InSbSeTe2 (R3m), sheet, 2 layers
functional: PBE+D3(BJ)
remark: doubtful
electron work function: 5.4 eV